Relaxed structures from a DFT study of interstitial Zn near the interface of amorphous Al2O3 on amorphous InGa3Zn2O8

They can include metastable forms and reference structures, such as a clean host or a free molecule. Learned potentials proposed many of the starting structures, and made any amorphous part.

A periodic cell (Al52Ga30In10O158Zn21, charge +2), relaxed in r2SCAN:
271
Lattice="11 0 0 0 11 0 0 0 25.3497" pbc="T T T"
Ga 8.429 3.975 0.22
O 7.932 9.38 0.209
O 0.286 9.898 0.327
In 2.554 3.934 0.478
Zn 3.6 0.677 0.725
Zn 7.644 0.361 0.802
O 5.712 7.147 0.752
Ga 9.618 9.098 0.944
Ga 5.578 5.211 1.006
Ga 3.457 7.347 1.017
O 9.011 5.508 1.143
O 5.839 3.178 1.238
O 3.723 5.487 1.196
In 0.039 6.195 1.217
O 1.542 7.737 1.201
O 9.006 2.848 1.568
O 2.996 2.293 1.68
Zn 10.946 2.888 1.664
O 3.318 10.07 1.716
O 0.366 1.012 1.764
Zn 1.469 9.7 1.934
O 6.282 0.321 2.189
O 9.002 10.563 2.153
O 0.861 4.459 2.268
O 9.907 7.798 2.293
Ga 6.038 2.063 2.644
O 6.044 5.476 2.834
Zn 8.35 6.391 2.779
O 3.98 7.814 2.776
O 7.301 7.981 3.122
Ga 10.311 0.388 3.175
Zn 8.709 3.627 3.278
Ga 5.664 7.258 3.336
Ga 3.884 9.832 3.443
Ga 2.827 1.995 3.462
In 7.303 9.995 3.496
O 0.39 9.834 3.601
O 0.976 6.703 3.824
O 7.302 2.414 3.933
O 4.65 2.51 3.875
Zn 4.794 4.549 3.924
Ga 10.742 8.059 3.94
O 2.879 0.316 4.101
Ga 1.284 4.799 4.05
O 10.003 1.872 4.269
O 8.748 5.204 4.292
Zn 2.824 7.111 4.313
O 5.439 9.753 4.41
O 1.746 2.933 4.561
O 3.118 5.188 4.668
O 8.685 10.672 4.936
O 2.975 8.886 5.024
Zn 1.637 10.32 5.121
Ga 8.31 1.505 5.224
O 5.176 7.189 5.157
Ga 5.463 2.406 5.587
O 5.903 4.208 5.631
O 10.053 7.978 5.605
Zn 10.693 2.921 5.848
O 0.525 4.696 5.792
Ga 4.643 8.822 5.971
O 6.652 1.119 6.126
In 7.812 4.97 6.187
Zn 4.814 5.827 6.407
O 8.753 2.85 6.502
In 2.434 3.856 6.513
Zn 10.754 6.313 6.581
O 4.004 2.384 6.73
In 9.104 9.519 6.672
O 0.61 10.278 6.693
O 4.533 10.413 7.002
O 7.07 9.113 7.191
O 0.942 2.454 7.418
O 1.367 7.016 7.441
Ga 6.316 10.774 7.399
O 9.19 5.73 7.465
O 6.329 5.948 7.638
Zn 1.542 0.61 7.682
O 3.655 5.043 7.741
Ga 0.889 8.715 7.741
O 4.234 8 7.766
O 8.796 0.207 8.062
Ga 4.404 1.875 8.445
O 10.13 8.78 8.393
In 8.004 2.195 8.457
O 6.09 1.136 8.699
Zn 2.907 6.674 8.664
Ga 3.859 9.728 8.669
In 6.183 7.764 8.762
O 3.103 0.686 8.877
Ga 5.443 4.773 8.936
O 2.047 9.403 8.953
O 7.12 3.955 9.136
Ga 0.358 2.698 9.188
Zn 8.758 5.126 9.226
O 9.643 3.209 9.498
O 5.488 9.655 9.63
O 0.206 0.843 9.698
O 4.482 3.237 9.671
O 1.616 3.894 9.813
Ga 9.522 7.819 9.815
Ga 9.537 10.927 9.765
O 4.894 6.25 9.939
O 7.81 7.186 9.928
O 10.171 6.194 10.294
Zn 1.852 10.98 10.312
O 8.165 1.002 10.544
Zn 6.248 0.23 10.554
O 2.297 6.842 10.683
Ga 3.069 3.273 10.832
O 9.732 9.411 10.885
In 0.798 5.337 11.168
O 2.972 9.812 11.325
O 2.386 1.698 11.528
In 9.109 2.653 11.574
Zn 7.668 6.277 11.704
Ga 4.262 6.388 11.681
Ga 2.188 8.302 11.874
O 5.216 1.005 12.035
O 3.479 4.633 12.04
O 10.993 3.467 12.058
O 8.168 4.468 12.149
O 5.934 6.95 12.371
Zn 3.552 0.192 12.53
O 10.169 1.047 12.717
Ga 9.797 8.951 12.68
Ga 0.963 1.51 12.762
O 8.395 7.783 12.918
O 0.575 8.258 12.879
O 3.412 7.478 13.03
O 0.692 5.571 13.258
Ga 6.031 1.9 13.358
O 1.843 0.008 13.517
O 7.885 2.057 13.496
Ga 6.651 8.27 13.482
O 5.938 3.704 13.707
Al 0.131 4.006 13.832
Al 7.802 4.07 13.828
Zn 4.066 4.233 13.786
O 6.624 10.078 13.813
O 1.252 2.665 14.108
Ga 9.069 0.739 14.198
Al 0.729 7.017 14.177
O 9.645 9.96 14.224
O 9.507 3.865 14.585
O 7.5 5.602 14.78
Al 3.695 7.538 14.846
O 5.478 1.399 15.114
O 4.17 5.751 15.077
O 5.782 7.657 15.096
O 3.342 9.343 15.137
O 10.312 7.296 15.151
Al 1.969 10.51 15.175
O 2.041 6.861 15.291
Al 6.423 10.892 15.338
O 3.27 3.488 15.549
Al 5.873 5.83 15.611
Al 8.774 6.539 15.665
Al 9.96 8.998 15.682
O 0.788 4.36 15.77
O 8.089 0.427 15.865
Al 1.541 2.553 15.87
Al 2.452 5.189 15.897
O 2.352 0.969 16.09
O 8.341 8.278 16.083
O 0.578 9.717 16.084
Al 4.81 2.759 16.163
O 10.761 2.011 16.375
Al 9.973 3.693 16.39
O 5.875 4.166 16.485
O 5.742 9.837 16.553
Al 6.657 8.267 16.717
Al 4.064 9.378 16.774
O 9.119 5.288 16.881
O 8.255 2.962 16.997
O 4.049 7.659 17.02
O 6.782 6.434 17.137
Al 7.435 4.506 17.304
Al 8.1 1.297 17.448
O 4.443 1.944 17.648
O 2.436 5.391 17.661
O 2.891 10.173 17.711
O 1.78 2.681 17.837
Al 1.109 9.644 17.836
Al 2.801 1.049 17.93
Al 0.096 1.893 18.183
Al 2.896 7.028 18.181
O 1.369 7.91 18.236
O 6.695 0.664 18.326
O 10.561 3.724 18.256
O 7.005 8.575 18.449
O 10.323 9.22 18.423
O 0.988 0.323 18.579
Al 1.354 4.333 18.632
O 9.431 1.041 18.672
Al 7.371 6.857 18.907
O 7.599 4.862 19.03
Al 5.259 1.615 19.197
Al 9.535 5.02 19.155
O 9.148 6.832 19.175
Al 10.824 7.573 19.184
Al 6.505 10.098 19.345
Al 9.541 10.386 19.467
O 0.288 5.686 19.559
O 4.859 9.403 19.641
O 3.487 1.016 19.69
O 3.6 6.856 19.769
O 6.115 2.94 20.142
O 6.078 6.471 20.06
O 0.564 2.096 20.205
O 2.286 4.191 20.17
O 8.035 10.134 20.281
Al 1.151 0.305 20.454
Al 6.289 4.743 20.538
O 5.771 0.486 20.613
Zn 9.642 2.181 20.594
Al 5.048 7.879 20.621
O 2.238 9.88 20.611
O 9.418 4.098 20.68
Al 3.951 10.556 20.702
O 0.354 7.838 20.84
Al 3.19 5.565 20.876
O 10.512 10.667 20.863
Al 1.538 3.081 21.328
Al 0.382 6.055 21.418
Al 6.588 1.811 21.497
O 4.592 4.662 21.452
Al 1.931 8.352 21.606
O 6.389 8.51 21.632
O 8.322 1.893 21.927
O 2.041 6.398 21.925
O 3.766 8.312 21.896
Al 7.695 9.539 21.928
O 7.266 4.954 22.091
O 1.168 0.632 22.246
O 0.534 4.157 22.292
Al 8.997 4.645 22.265
O 2.863 2.547 22.383
O 9.866 6.214 22.402
O 4.045 10.977 22.527
Al 10.786 10.291 22.62
O 9.256 9.118 22.675
Al 4.313 3.491 22.756
O 5.778 2.505 22.889
O 7.126 10.923 22.991
Al 2.635 0.891 23.11
O 1.034 9.037 23.093
Al 8.449 1.099 23.517
Al 6.625 5.802 23.514
O 5.04 6.368 23.477
Al 9.372 7.542 23.48
Al 4.309 7.91 23.51
Al 5.436 10.752 23.644
O 10.064 0.452 23.904
O 9.377 4.002 23.901
Al 0.168 3.98 24.015
O 7.716 7.125 24.013
O 5.46 9.098 24.228
O 4.189 3.546 24.505
O 2.976 8.01 24.646
O 2.162 0.538 24.729
Al 5.811 2.594 24.825
Al 1.174 8.44 24.804
O 5.16 0.892 24.941
O 7.631 1.886 24.862
O 6.744 4.59 24.86
O 10.434 7.674 24.885
O 0.541 2.591 25.02
O 1.038 5.171 24.953
Al 6.718 8.19 25.111
Al 0.462 0.759 25.267

A periodic cell (Al52Ga30In10O158Zn21, charge +2), relaxed in r2SCAN:
271
Lattice="11 0 0 0 11 0 0 0 25.3497" pbc="T T T"
O 7.911 9.372 0.173
Ga 8.345 3.95 0.323
O 0.287 9.917 0.333
In 2.549 3.925 0.457
Zn 7.586 0.303 0.668
Zn 3.606 0.651 0.711
O 5.66 7.171 0.67
Ga 9.61 9.096 0.919
Ga 5.55 5.23 0.963
Ga 3.456 7.367 1.003
O 9.017 5.51 1.082
O 5.903 3.176 1.207
O 3.701 5.496 1.164
In 0.043 6.205 1.181
O 1.536 7.747 1.179
O 9.044 2.84 1.603
O 3.035 2.284 1.657
Zn 10.979 2.896 1.698
O 3.32 10.041 1.698
O 0.395 1.022 1.785
Zn 1.467 9.685 1.944
O 6.287 0.314 2.131
O 9.007 10.562 2.11
O 0.886 4.483 2.243
O 9.905 7.785 2.27
Ga 6.056 2.048 2.617
O 6.035 5.49 2.786
Zn 8.35 6.37 2.754
O 3.984 7.802 2.771
O 7.301 7.975 3.06
Ga 10.301 0.377 3.164
Zn 8.747 3.566 3.347
Ga 5.669 7.263 3.342
Ga 2.844 1.989 3.44
Ga 3.892 9.821 3.43
In 7.315 9.995 3.437
O 0.385 9.826 3.599
O 0.989 6.711 3.82
O 7.299 2.369 3.936
O 4.668 2.5 3.851
Zn 4.813 4.542 3.901
Ga 10.734 8.049 3.924
Ga 1.307 4.808 4.033
O 2.881 0.306 4.073
O 9.996 1.869 4.267
O 8.734 5.194 4.273
Zn 2.831 7.118 4.323
O 5.462 9.745 4.376
O 1.763 2.941 4.526
O 3.139 5.194 4.655
O 8.69 10.651 4.906
O 3.006 8.89 5.022
Zn 1.652 10.313 5.116
Ga 8.307 1.471 5.242
O 5.212 7.189 5.16
Ga 5.483 2.392 5.568
O 5.91 4.203 5.603
O 10.029 7.951 5.58
O 0.532 4.693 5.768
Zn 10.681 2.929 5.856
Ga 4.69 8.832 5.967
O 6.659 1.108 6.153
In 7.803 4.975 6.184
Zn 4.807 5.819 6.396
O 8.752 2.84 6.496
In 2.438 3.845 6.497
Zn 10.757 6.305 6.571
In 9.078 9.486 6.649
O 4.016 2.387 6.707
O 0.603 10.264 6.672
O 4.553 10.418 6.991
O 7.045 9.085 7.163
O 0.939 2.458 7.407
O 1.365 7.014 7.43
O 9.193 5.715 7.454
Ga 6.334 10.762 7.452
O 6.318 5.935 7.632
Zn 1.496 0.6 7.694
O 3.646 5.04 7.728
Ga 0.883 8.711 7.735
O 4.232 8.001 7.761
O 8.737 0.176 8.054
Ga 4.391 1.876 8.427
O 10.118 8.771 8.369
In 7.993 2.196 8.456
Ga 3.853 9.734 8.647
O 6.078 1.154 8.715
Zn 2.908 6.671 8.658
In 6.167 7.751 8.765
O 3.092 0.683 8.854
Ga 5.436 4.764 8.941
O 2.041 9.4 8.946
O 7.117 3.955 9.135
Ga 0.356 2.7 9.185
Zn 8.754 5.126 9.224
O 9.639 3.206 9.484
O 0.2 0.824 9.645
O 5.503 9.681 9.593
O 4.465 3.231 9.663
O 1.62 3.886 9.812
Ga 9.51 7.814 9.794
Ga 9.519 10.924 9.755
O 4.894 6.238 9.947
O 7.802 7.168 9.915
O 10.183 6.197 10.263
Zn 1.859 10.985 10.308
O 8.164 1.011 10.537
Zn 6.232 0.257 10.571
O 2.322 6.836 10.687
Ga 3.063 3.26 10.845
O 9.702 9.4 10.866
In 0.798 5.342 11.157
O 2.975 9.81 11.32
O 2.373 1.674 11.523
In 9.101 2.673 11.57
Zn 7.618 6.281 11.701
Ga 4.231 6.378 11.694
Ga 2.189 8.303 11.88
O 10.973 3.498 12.038
O 5.215 0.996 12.079
O 8.131 4.477 12.14
O 3.485 4.609 12.057
O 5.897 6.968 12.372
Zn 3.56 0.162 12.556
O 10.181 1.05 12.685
Ga 9.774 8.908 12.656
Ga 0.979 1.467 12.785
O 0.558 8.241 12.844
O 8.353 7.769 12.921
O 3.385 7.479 13.059
O 0.743 5.573 13.244
Ga 6.024 1.88 13.422
O 7.886 2.055 13.482
Ga 6.611 8.271 13.508
O 1.859 10.982 13.548
O 5.932 3.689 13.721
Al 0.144 4.016 13.807
Al 7.787 4.069 13.825
Zn 4.06 4.198 13.815
O 6.59 10.076 13.86
Ga 9.066 0.716 14.145
O 1.264 2.666 14.086
Al 0.735 7.02 14.163
O 9.638 9.939 14.176
O 9.511 3.925 14.545
O 7.46 5.57 14.824
Al 3.678 7.548 14.891
O 4.13 5.737 15.089
O 10.286 7.298 15.093
O 5.756 7.636 15.119
O 5.478 1.394 15.194
O 3.357 9.347 15.194
Al 1.984 10.501 15.222
O 2.014 6.874 15.317
Al 6.427 10.88 15.405
O 3.257 3.467 15.588
Al 5.824 5.813 15.643
Al 8.765 6.54 15.636
Al 9.936 8.994 15.648
O 0.777 4.364 15.73
O 8.138 0.408 15.802
Al 1.529 2.548 15.862
Al 2.429 5.187 15.897
O 2.359 0.979 16.106
O 8.324 8.268 16.085
O 0.554 9.692 16.068
O 10.737 2.029 16.335
Al 4.753 2.712 16.268
Al 9.98 3.736 16.348
O 5.818 4.137 16.543
O 5.737 9.808 16.598
Al 6.651 8.249 16.753
O 8.269 3.019 16.872
O 9.123 5.338 16.887
Al 4.057 9.369 16.867
O 4.001 7.636 17.035
O 6.737 6.416 17.16
Al 8.194 1.35 17.325
Al 7.425 4.528 17.263
O 2.389 5.371 17.658
O 2.824 10.178 17.72
O 4.39 1.91 17.814
O 1.745 2.684 17.818
Al 1.045 9.618 17.831
Al 2.712 1.046 17.997
O 6.799 0.766 18.155
Al 0.067 1.915 18.161
O 10.538 3.749 18.202
Al 2.833 7.003 18.18
O 1.318 7.896 18.272
O 10.265 9.197 18.432
O 0.863 0.297 18.488
O 6.968 8.519 18.499
O 9.426 1.109 18.625
Al 1.321 4.314 18.644
Al 7.334 6.806 18.945
O 7.569 4.838 19.003
Al 5.617 1.661 19.071
Al 9.524 5.028 19.106
O 9.108 6.815 19.218
Al 10.773 7.571 19.23
Al 9.55 10.456 19.42
O 4.668 9.342 19.515
O 0.276 5.67 19.555
Al 6.418 9.868 19.587
O 3.574 6.771 19.744
O 2.94 0.969 19.855
O 0.465 2.118 20.117
O 6.069 6.428 20.138
O 6.28 2.856 20.224
O 2.254 4.133 20.175
O 8.034 10.344 20.248
Al 1.214 0.326 20.359
O 5.585 0.464 20.415
Zn 9.548 2.191 20.476
Al 4.938 7.83 20.532
O 9.409 4.12 20.632
Al 6.312 4.669 20.562
O 2.126 9.756 20.599
Al 3.801 10.544 20.601
O 10.534 10.681 20.821
Al 3.17 5.49 20.867
O 0.254 7.759 20.918
O 6.394 8.759 21.215
Al 1.517 2.953 21.293
O 4.596 4.594 21.413
Al 0.356 5.964 21.424
Al 6.602 1.577 21.615
Al 1.863 8.301 21.614
O 2.02 6.346 21.915
O 3.747 8.255 21.867
Al 7.701 9.687 21.885
O 8.369 1.95 21.953
O 7.285 4.912 22.113
O 1.147 0.737 22.176
Al 9 4.556 22.236
O 0.509 4.08 22.259
O 2.845 2.581 22.437
O 9.872 6.104 22.523
O 3.965 10.954 22.452
Al 10.782 10.386 22.578
O 6.878 0.042 22.713
O 9.213 9.19 22.676
Al 4.321 3.477 22.754
O 5.765 2.484 22.896
Al 2.61 0.903 23.07
O 1 9.091 23.088
O 5.05 6.354 23.399
Al 9.373 7.573 23.433
Al 6.638 5.803 23.488
Al 4.272 7.87 23.48
Al 8.869 1.789 23.627
Al 5.351 10.745 23.553
O 9.384 3.648 23.837
O 10.154 0.599 23.931
O 7.692 7.173 23.92
Al 0.216 3.946 23.987
O 5.48 9.073 24.081
O 4.221 3.564 24.516
O 2.961 8.023 24.623
O 2.18 0.517 24.699
Al 5.794 2.546 24.798
Al 1.158 8.481 24.788
O 5.162 0.84 24.914
O 7.632 1.927 24.869
O 6.776 4.649 24.86
O 1.011 5.186 24.909
O 10.407 7.716 24.867
Al 6.697 8.2 25.046
O 0.633 2.616 25.058
Al 0.514 0.764 25.294

A periodic cell (Al52Ga30In10O158Zn21), relaxed in r2SCAN:
271
Lattice="11 0 0 0 11 0 0 0 25.3497" pbc="T T T"
Ga 8.38 3.969 0.193
O 7.917 9.392 0.164
O 0.297 9.905 0.275
In 2.507 3.918 0.469
O 5.604 7.144 0.631
Zn 3.603 0.673 0.713
Zn 7.665 0.408 0.771
Ga 9.604 9.106 0.931
Ga 5.534 5.213 0.991
Ga 3.45 7.353 0.997
O 8.977 5.51 1.094
O 5.802 3.195 1.197
O 3.679 5.478 1.151
O 1.527 7.736 1.177
In 0.022 6.194 1.271
O 8.97 2.843 1.533
O 2.99 2.284 1.662
Zn 10.906 2.85 1.709
O 3.315 10.048 1.676
O 0.353 0.98 1.765
Zn 1.453 9.717 1.918
O 6.283 0.347 2.143
O 9.002 10.576 2.099
O 0.851 4.425 2.251
O 9.874 7.808 2.292
Ga 6.023 2.084 2.617
Zn 8.307 6.408 2.734
O 6.013 5.508 2.798
O 3.96 7.797 2.765
O 7.241 8.017 2.963
Ga 10.281 0.366 3.205
Zn 8.722 3.641 3.264
Ga 5.645 7.281 3.365
Ga 3.867 9.817 3.415
Ga 2.822 1.995 3.451
In 7.293 10.015 3.461
O 0.388 9.819 3.591
O 0.942 6.685 3.75
O 7.296 2.447 3.885
O 4.64 2.518 3.854
Zn 4.786 4.564 3.923
Ga 10.719 8.052 3.94
Ga 1.278 4.78 4.039
O 2.868 0.302 4.063
O 9.994 1.931 4.216
O 8.728 5.247 4.244
Zn 2.776 7.113 4.292
O 5.433 9.721 4.366
O 1.748 2.934 4.553
O 3.101 5.211 4.644
O 8.738 10.703 4.85
O 2.977 8.875 5.008
Zn 1.639 10.316 5.122
Ga 8.298 1.534 5.183
O 5.224 7.188 5.175
Ga 5.443 2.415 5.581
O 5.892 4.219 5.606
O 10.046 7.977 5.608
O 0.509 4.711 5.771
Zn 10.678 2.926 5.853
O 6.635 1.093 6.038
Ga 4.649 8.822 5.966
In 7.819 4.999 6.157
Zn 4.823 5.823 6.42
O 8.721 2.881 6.466
In 2.419 3.874 6.53
Zn 10.758 6.32 6.594
O 3.988 2.386 6.726
In 9.121 9.556 6.65
O 0.619 10.28 6.699
O 4.539 10.422 6.98
O 7.077 9.122 7.151
O 0.927 2.474 7.408
Ga 6.332 10.791 7.364
O 9.189 5.741 7.467
O 1.352 7.028 7.474
O 6.348 5.934 7.646
Zn 1.549 0.639 7.671
O 3.656 5.057 7.747
O 4.246 8.005 7.745
Ga 0.886 8.733 7.777
O 8.789 0.236 8.024
Ga 4.405 1.883 8.443
In 8.005 2.228 8.44
O 10.122 8.85 8.438
O 6.101 1.149 8.666
Zn 2.924 6.693 8.664
In 6.207 7.779 8.745
Ga 3.871 9.741 8.654
O 3.109 0.686 8.889
Ga 5.467 4.782 8.962
O 2.072 9.384 8.982
Ga 0.362 2.708 9.192
O 7.135 3.97 9.239
Zn 8.771 5.136 9.226
O 9.643 3.218 9.486
O 5.485 9.652 9.629
O 0.215 0.846 9.692
O 4.497 3.244 9.676
Ga 9.555 10.894 9.722
O 1.631 3.914 9.805
Ga 9.53 7.842 9.848
O 4.891 6.278 9.931
O 7.814 7.212 9.953
O 10.165 6.205 10.326
Zn 1.84 10.971 10.315
Zn 6.274 0.216 10.534
O 8.179 0.961 10.542
O 2.309 6.876 10.714
Ga 3.08 3.297 10.828
O 9.776 9.414 10.936
In 0.829 5.377 11.15
O 2.948 9.842 11.377
In 9.075 2.619 11.538
O 2.406 1.746 11.579
Zn 7.722 6.255 11.706
Ga 4.289 6.409 11.679
Ga 2.192 8.319 11.92
O 5.254 1.018 12.028
O 10.982 3.458 11.97
O 3.482 4.664 12.041
O 8.246 4.463 12.223
O 5.975 6.905 12.39
Zn 3.575 0.239 12.522
Ga 9.821 8.946 12.723
O 10.205 1.099 12.794
Ga 1.001 1.565 12.82
O 3.458 7.498 13.038
O 8.438 7.75 12.963
O 0.606 8.258 12.977
O 0.625 5.565 13.301
Ga 6.065 1.897 13.358
Ga 6.687 8.242 13.479
O 1.877 0.083 13.563
O 7.915 2.065 13.569
O 5.964 3.7 13.728
Al 10.99 3.993 13.661
Zn 4.096 4.228 13.761
O 6.629 10.049 13.795
Al 7.818 4.048 13.876
O 1.167 2.801 14.171
Al 0.726 6.994 14.248
Ga 9.131 0.744 14.266
O 9.662 9.942 14.28
O 9.543 3.894 14.665
O 7.532 5.57 14.843
Al 3.73 7.533 14.836
O 5.494 1.381 15.114
O 4.212 5.744 15.067
O 5.808 7.638 15.099
O 3.344 9.329 15.149
Al 1.987 10.521 15.193
O 2.085 6.814 15.305
O 10.34 7.261 15.276
Al 6.442 10.87 15.31
O 3.288 3.47 15.523
Al 5.897 5.816 15.626
Al 8.782 6.512 15.757
Al 9.97 8.986 15.756
O 8.094 0.377 15.883
Al 1.528 2.57 15.913
Al 2.575 5.176 15.939
O 2.352 0.992 16.097
O 8.337 8.254 16.123
O 0.61 9.719 16.089
Al 4.814 2.735 16.154
O 0.894 4.343 16.244
O 10.751 1.952 16.364
Al 9.94 3.611 16.462
O 5.85 4.155 16.502
O 5.76 9.838 16.534
Al 6.634 8.249 16.727
Al 4.089 9.396 16.77
O 8.185 2.903 16.968
O 9.093 5.224 16.977
O 4.148 7.688 17.051
O 6.793 6.41 17.165
Al 7.391 4.452 17.342
Al 8.073 1.24 17.454
O 4.438 1.95 17.654
O 2.748 5.37 17.684
O 2.924 10.213 17.694
Al 1.156 9.639 17.83
Al 2.808 1.057 17.944
O 1.76 2.622 17.902
Al 0.074 1.813 18.193
Al 2.985 7.041 18.194
O 1.488 7.96 18.229
O 6.663 0.632 18.327
O 10.382 3.5 18.341
Al 1.304 4.407 18.295
O 10.335 9.147 18.347
O 6.975 8.568 18.456
O 0.973 0.276 18.605
O 9.409 0.942 18.647
O 0.205 5.751 18.74
Al 7.35 6.865 18.941
Al 9.541 5.082 18.998
O 7.577 4.807 19.064
Al 10.868 7.473 19.053
Al 5.25 1.577 19.196
O 9.091 6.866 19.247
Al 6.485 10.078 19.359
Al 9.544 10.296 19.435
O 4.837 9.378 19.636
O 3.496 0.986 19.693
O 3.557 6.908 19.843
O 6.112 2.899 20.128
O 1.996 4.375 20.109
O 6.032 6.45 20.052
O 0.504 2.013 20.279
O 8.034 10.114 20.264
Zn 9.589 2.412 20.437
Al 1.095 0.24 20.48
Al 6.251 4.713 20.503
O 5.772 0.447 20.608
Al 5.031 7.869 20.643
O 2.202 9.826 20.579
O 9.622 4.365 20.682
O 0.443 7.523 20.741
Al 3.913 10.506 20.702
Al 3.122 5.557 20.849
O 10.524 10.471 20.841
Al 1.463 3.136 21.241
O 4.508 4.582 21.342
Al 6.591 1.769 21.485
Al 1.935 8.283 21.565
O 6.393 8.514 21.609
Al 0.427 5.974 21.705
O 8.345 1.976 21.841
O 3.757 8.392 21.897
Al 7.685 9.557 21.912
O 7.242 4.957 22.055
O 2.114 6.364 22.066
O 1.132 0.5 22.273
O 2.785 2.527 22.27
Al 8.971 4.71 22.257
O 0.564 4.176 22.362
O 4.021 0.009 22.507
O 9.879 6.231 22.568
Al 10.758 10.239 22.626
Al 4.249 3.447 22.684
O 9.21 9.112 22.701
O 5.744 2.505 22.841
O 7.116 0.007 22.911
O 0.959 8.907 23.041
Al 2.593 0.896 23.078
O 4.998 6.378 23.308
Al 8.468 1.181 23.456
Al 6.572 5.811 23.478
Al 4.288 7.925 23.495
Al 9.312 7.571 23.561
Al 5.425 10.788 23.605
O 10.035 0.46 23.877
O 9.332 3.956 23.857
O 7.652 7.124 24.016
Al 0.11 3.967 24.061
O 5.456 9.128 24.177
O 4.115 3.519 24.432
O 2.961 8.028 24.627
O 2.16 0.58 24.714
O 7.609 1.927 24.804
Al 5.771 2.619 24.78
O 6.685 4.594 24.811
Al 1.153 8.417 24.793
O 5.154 0.908 24.912
O 10.383 7.705 24.942
O 0.507 2.582 25.034
O 0.973 5.182 24.961
Al 6.68 8.219 25.106
Al 0.456 0.755 25.267
